First-principles data

Calculations on YLuAl2O6 (space group R3) (on the lattice of LuBiAl2O6) with HSE06@PBE yield a calculated band gap of 6.74 eV. Calculations on Zr3SiO8 (space group P-43m) (+1.2% uniaxial strain along [110]) with r²SCAN yield an energy relative to the unstrained cell of 1.228 meV/atom and a uniaxial stress, positive in tension of 3.122 GPa. With LDA, we obtain for SnSe2 (space group Pa-3) (remark: doubtful: it includes the strain energy of another functional's geometry) an energy relative to the octahedral (1T) structure of 192.5 meV/atom. With PBEsol, we obtain for Al₂GaScN₄ (space group P3m1) (-0.75% biaxial strain in the (0001) plane) a volume of 11.5 Å³ per atom. Calculations on Sn₂Ni₃Sb₂ (space group Cm) (-1.5% biaxial strain in the (001) plane) with MACE-MPA-0 (machine-learned potential) yield an energy relative to the unstrained cell of 3.886 meV/atom and a mean in-plane stress, positive in tension of -2.256 GPa. Calculations on chalcopyrite AlAgSe₂ (-4.5% biaxial strain in the (100) plane) with PET-OMAD-S+D3(BJ) (machine-learned potential) (remark: without LO-TO splitting) yield a highest zone-center phonon of 382 cm⁻¹. With r²SCAN+rVV10+SOC, we obtain for a sheet of PbO (+0.75% biaxial strain in its plane) an ionization energy of 5.04 eV. With PBE, we obtain for CrSeO6 (space group Pmma) a volume of 15.8 Å³ per atom. Calculations on AuGaTe2 (space group P3m1) (-2% biaxial strain in the (0001) plane) with LDA yield a strain normal to the (0001) plane of 1.812 %. With PET-OMAD-S (machine-learned potential), we obtain for Si₃GeSn₂ (space group Imm2) (+1.5% biaxial strain in the (001) plane, other dimensions held) an energy relative to the unstrained cell of 4.765 meV/atom and a mean in-plane stress, positive in tension of 1.986 GPa. With SevenNet-l3i5 (machine-learned potential), we obtain for SrBaNI (space group R3m) a lowest optical phonon at the zone centre (negative if imaginary) of 48.81 cm⁻¹. Calculations on W₄Ta₄SiCN₄ (space group C222) with MACE-MPA-0 (machine-learned potential) yield a formation energy of -0.29 eV per atom. Calculations on HgPbSeTe (space group R3m) with SCAN (remark: doubtful: it includes the strain energy of another functional's geometry) yield a formation energy of -0.23 eV per atom. With MACE-MPA-0 (machine-learned potential), we obtain for HfNbSr₂O₆ (space group P4/mmm) a bulk modulus of 162 GPa. With PBE, we obtain for Co₅MgO₆ (space group Cm) a mean distance from the Co site to its 4 nearest neighbours of 1.976 Å. With PBE, we obtain for CrZrHfN₃ (space group Imm2) (at 8 GPa) (remark: doubtful) a density of states within about 0.2 eV of the Fermi level of 0.413 states/eV per atom.